Simulation summary

gaseous BiS, name: bismuth monosulfide | binary-encounter-Bethe (BEB) theory on G0W0 levels//ωB97X-D3(BJ) (remark: this method missed its lab check) | peak total electron-impact ionization cross section: 9.94 Å²
gaseous Te(vinyl)Cl, name: chloro(vinyl)tellurium | binary-encounter-Bethe (BEB) theory on G0W0 levels//ωB97X-D3(BJ) (remark: this method missed its lab check) | peak total electron-impact ionization cross section: 14.1 Å²
gaseous SF3Br, name: bromotrifluorosulfur | binary-encounter-Bethe (BEB) theory on G0W0 levels//ωB97X-D3(BJ) (remark: this method missed its lab check) | peak total electron-impact ionization cross section: 10.1 Å²
gaseous SbH(NHMe)2, name: hydridobis(methylamido)antimony | binary-encounter-Bethe (BEB) theory on Hartree-Fock orbitals with an ωB97M-V threshold (remark: this method missed its lab check) | peak total electron-impact ionization cross section: 15.3 Å²
gaseous Sb(SiH3)3, name: tris(silyl)antimony | binary-encounter-Bethe (BEB) theory on G0W0 levels//ωB97X-D3(BJ) (remark: this method missed its lab check) | peak total electron-impact ionization cross section: 19.7 Å²
gaseous NiCl, name: nickel monochloride | binary-encounter-Bethe (BEB) theory on G0W0 levels//ωB97X-D3(BJ) (remark: not checked against measurements; an electronic state is unsure) | peak total electron-impact ionization cross section: 7.52 Å² | electron energy at the peak of the ionization cross section: 98 eV
gaseous Zn(allyl)Me, name: (allyl)(methyl)zinc | binary-encounter-Bethe (BEB) theory on G0W0 levels//ωB97X-D3(BJ) (remark: this method missed its lab check) | peak total electron-impact ionization cross section: 14.6 Å²
gaseous InCl3(PH3), name: trichloro(phosphine)indium | binary-encounter-Bethe (BEB) theory on Hartree-Fock orbitals with an ωB97M-V threshold (remark: this method missed its lab check) | peak total electron-impact ionization cross section: 17.0 Å²
gaseous GaCl2(PH3), name: dichloro(phosphine)gallium | binary-encounter-Bethe (BEB) theory on G0W0 levels//ωB97X-D3(BJ) (remark: this method missed its lab check) | peak total electron-impact ionization cross section: 15.2 Å²
gaseous VCpF, name: (cyclopentadienyl)fluorovanadium | binary-encounter-Bethe (BEB) theory on Hartree-Fock orbitals with an ωB97M-V threshold (remark: not checked against measurements) | peak total electron-impact ionization cross section: 14.5 Å² | electron energy at the peak of the ionization cross section: 83 eV
gaseous Co(EtCp)F, name: (ethylcyclopentadienyl)fluorocobalt | binary-encounter-Bethe (BEB) theory on G0W0 levels//ωB97X-D3(BJ) (remark: not checked against measurements) | peak total electron-impact ionization cross section: 21.2 Å² | electron energy at the peak of the ionization cross section: 86 eV
gaseous AlF3(OMe2), name: (dimethyl ether)trifluoroaluminium | binary-encounter-Bethe (BEB) theory on Hartree-Fock orbitals with an ωB97M-V threshold (remark: this method missed its lab check) | peak total electron-impact ionization cross section: 11.1 Å²
gaseous SnHF, name: fluorohydridotin | binary-encounter-Bethe (BEB) theory on G0W0 levels//ωB97X-D3(BJ) (remark: this method missed its lab check) | peak total electron-impact ionization cross section: 5.61 Å²
gaseous NH3, name: ammonia | binary-encounter-Bethe (BEB) theory on Hartree-Fock orbitals with an ωB97M-V threshold (remark: this method missed its lab check) | peak total electron-impact ionization cross section: 3.08 Å²
gaseous ZnS, name: zinc monosulfide | binary-encounter-Bethe (BEB) theory on Hartree-Fock orbitals with an ωB97M-V threshold (remark: this method missed its lab check) | peak total electron-impact ionization cross section: 8.22 Å²
gaseous Pt(CO)2(SMe2), name: dicarbonyl(dimethyl sulfide)platinum | binary-encounter-Bethe (BEB) theory on G0W0 levels//ωB97X-D3(BJ) (remark: not checked against measurements) | peak total electron-impact ionization cross section: 23.9 Å² | electron energy at the peak of the ionization cross section: 76 eV
gaseous Pd(PF3)2, name: bis(trifluorophosphine)palladium | binary-encounter-Bethe (BEB) theory on G0W0 levels//ωB97X-D3(BJ) (remark: not checked against measurements) | peak total electron-impact ionization cross section: 18.4 Å² | electron energy at the peak of the ionization cross section: 100 eV
gaseous SiF(NMe2)2, name: bis(dimethylamido)fluorosilicon | binary-encounter-Bethe (BEB) theory on G0W0 levels//ωB97X-D3(BJ) (remark: this method missed its lab check) | peak total electron-impact ionization cross section: 21.0 Å²
gaseous SiOF2, name: difluorooxosilicon | binary-encounter-Bethe (BEB) theory on G0W0 levels//ωB97X-D3(BJ) (remark: this method missed its lab check) | peak total electron-impact ionization cross section: 6.20 Å²
gaseous TaMe5, name: pentamethyltantalum | binary-encounter-Bethe (BEB) theory on G0W0 levels//ωB97X-D3(BJ) (remark: not checked against measurements) | peak total electron-impact ionization cross section: 23.0 Å² | electron energy at the peak of the ionization cross section: 68 eV
gaseous GeCl3Br, name: bromotrichlorogermane | binary-encounter-Bethe (BEB) theory on G0W0 levels//ωB97X-D3(BJ) (remark: this method missed its lab check) | peak total electron-impact ionization cross section: 16.8 Å²
gaseous SeH(iPr), name: hydrido(isopropyl)selenium | binary-encounter-Bethe (BEB) theory on Hartree-Fock orbitals with an ωB97M-V threshold (remark: this method missed its lab check) | peak total electron-impact ionization cross section: 12.6 Å²
gaseous GeCl3(NCO), name: trichloro(isocyanato)germane | binary-encounter-Bethe (BEB) theory on G0W0 levels//ωB97X-D3(BJ) (remark: this method missed its lab check) | peak total electron-impact ionization cross section: 16.7 Å²
gaseous RuI(CO), name: carbonyliodoruthenium | binary-encounter-Bethe (BEB) theory on G0W0 levels//ωB97X-D3(BJ) (remark: not checked against measurements; a ground state's spin is unsure) | peak total electron-impact ionization cross section: 14.5 Å² | electron energy at the peak of the ionization cross section: 66 eV
gaseous As(iPr)3, name: triisopropylarsine | binary-encounter-Bethe (BEB) theory on G0W0 levels//ωB97X-D3(BJ) (remark: this method missed its lab check) | peak total electron-impact ionization cross section: 31.9 Å²
gaseous BCl2(NCO), name: dichloro(isocyanato)borane | binary-encounter-Bethe (BEB) theory on Hartree-Fock orbitals with an ωB97M-V threshold (remark: this method missed its lab check) | peak total electron-impact ionization cross section: 11.1 Å²
gaseous RhCp(NH3), name: ammine(cyclopentadienyl)rhodium | binary-encounter-Bethe (BEB) theory on G0W0 levels//ωB97X-D3(BJ) (remark: not checked against measurements) | peak total electron-impact ionization cross section: 26.0 Å² | electron energy at the peak of the ionization cross section: 68 eV
gaseous Rh(SiH3), name: (silyl)rhodium | binary-encounter-Bethe (BEB) theory on G0W0 levels//ωB97X-D3(BJ) (remark: not checked against measurements) | peak total electron-impact ionization cross section: 12.3 Å² | electron energy at the peak of the ionization cross section: 63 eV
gaseous RhF2Cl, name: chlorodifluororhodium | binary-encounter-Bethe (BEB) theory on G0W0 levels//ωB97X-D3(BJ) (remark: not checked against measurements) | peak total electron-impact ionization cross section: 10.7 Å² | electron energy at the peak of the ionization cross section: 92 eV
gaseous IF4, name: iodine tetrafluoride | binary-encounter-Bethe (BEB) theory on G0W0 levels//ωB97X-D3(BJ) (remark: this method missed its lab check) | peak total electron-impact ionization cross section: 8.78 Å²
gaseous PMe2(NEtMe), name: (ethylmethylamino)dimethylphosphine | binary-encounter-Bethe (BEB) theory on Hartree-Fock orbitals with an ωB97M-V threshold (remark: this method missed its lab check) | peak total electron-impact ionization cross section: 19.8 Å²
gaseous BF(NH3), name: amminefluoroboron | binary-encounter-Bethe (BEB) theory on Hartree-Fock orbitals with an ωB97M-V threshold (remark: this method missed its lab check) | peak total electron-impact ionization cross section: 5.92 Å²